{"formula": "2L MoSe₂ (3R, AbA/BcB)", "case": "εxx = εyy = -2%, atomic planes listed from the bottom, A/B/C for anions and a/b/c for cations", "xc": "LDA", "remark": "not checked against measurements", "vertical separation between the closest atomic planes of neighboring layers [angstrom]": 3.088, "potential step (top vacuum minus bottom vacuum) [mV]": -59.0, "interlayer shear mode (SM) frequency for rigid layers [cm⁻¹]": 19.2, "ω_LBM (rigid layers) [cm⁻¹]": 29.2, "energy spacing between the highest and second-highest valence bands at K [meV]": 65, "mean on-site electrostatic potential of the top layer with respect to that of the bottom layer [mV]": -54.6}
{"formula": "In-Zn-O in the amorphous phase (In:Zn at. ratio 1:3)", "case": "18 In atoms, undefected host, quenched structure no. 3", "xc": "HSE06 on r2SCAN geometries", "remark": "such values missed their lab check, which had only other elements; a learned potential made the glass", "avg. ¹¹⁵In QCC magnitude (C_Q, all sites) [MHz]": 194, "¹¹⁵In QCC C_Q (mean magnitude over the 10 atoms with an oxygen coordination number of 5) [MHz]": 191, "¹¹⁵In QCC C_Q (mean magnitude over the 8 atoms with an oxygen coordination number of 6) [MHz]": 199}
{"formula": "monolayer H-WTe2 on a polar monolayer of α-In2Se3", "case": "2×2 on √3×√3 cells, rotated by 30°, the polar layer strained to fit, the polar layer's dipole away from H-WTe2, which lies on its sixfold side", "xc": "optB86b-vdW", "remark": "not checked against measurements; rough, as the gap is nearly or fully closed", "interlayer BE [meV/Å^2]": 19.73, "vertical separation between the closest atomic planes of neighboring layers [angstrom]": 3.490, "electrostatic potential offset of the upper vacuum from the lower vacuum [V]": -0.591}
{"formula": "cyclo[CCHCHCHCH] adsorbed on Al/Sc-terminated Al3Sc(111) precovered with 10.3 N per nm²", "case": "surface cell area 1.16 nm²", "xc": "rev-vdW-DF2", "remark": "the surface itself rearranges; may include a further rebuilding of the surface", "d(C_ads–Al_surf), shortest [angstrom]": 1.98, "d(C_ads–Sc_surf), shortest [angstrom]": 2.47, "largest C-C bond length inside the adsorbate [angstrom]": 1.45, "maximum C-H bond length within the adsorbate [angstrom]": 1.10}
{"formula": "clean Ru(0001)", "case": "I atom (bonded to 3 Ru of the surface; one of 4 alike) of reacted SiI4 (split into Si (on Ru) and 4 × I (on Ru)), θ = 0.99 nm⁻²", "xc": "r2SCAN ΔSCF on r2SCAN+rVV10 geometries", "remark": "its lab check passed, but had no case like this; other products may be lower", "I 3d5/2 BE (vs. EF, one-point calibration to experiment) [eV]": 619.87}
{"formula": "fluorinated α-Al₂O₃(0001) with 10.2 F/nm²", "case": "reaction AlCl2* + F* + HCl(g) → AlCl3* + HF(g) at a top Al atom (originally bonded to 3 F and 3 O), with surface reconstruction, 1.37 nm² surface cell", "xc": "HSE06-D3(BJ)//r2SCAN+rVV10", "remark": "not checked against measurements; a state may be metastable; the starting site has a lower form; the surface has many rebuilt forms, and lower ones may exist", "ΔE_rxn for the ligand-uptake step [eV]": 0.43}
{"formula": "Ga-Zn-O in the amorphous phase (Ga:Zn at. ratio 2:1)", "case": "O atom (bonded to 2 Ga and 1 Zn at 1.81 to 2.04 Å), undefected host, quenched structure no. 2", "xc": "LAK on r2SCAN geometries", "remark": "such values missed their lab check; a learned potential made the glass", "¹⁷O C_Q [MHz]": 3.84}
{"formula": "Ni_Si in PtSi(011) (Si termination, depth 1.9 Å)", "case": "axes chosen so that b < a < c", "xc": "rev-vdW-DF2", "remark": "this method missed its lab check on pure metals; metastable, as a structure with a displaced host atom lies lower", "ΔE_subst with ferromagnetic Ni(s) as source and Si(s) as sink [eV]": 1.09, "seg. energy (ref. like site at depth 5.1 Å, negative favors this site) [eV]": 0.13}